We ran HSE12s on CaSr3H8 (I4/mmm, #139) (remark: without LO-TO splitting) and found that its ω_max(Γ) is 1068 cm-1.
We ran DFT-PBEsol on W2TiCN2 (P3m1, #156) (remark: without LO-TO splitting) and found that its ω_max(Γ) is 737 cm-1.